Calculations on O63.64La18.18Hf18.18 glass with r²SCAN+rVV10 (remark: a learned potential made the glass) yield a density of 7.65 g/cm³.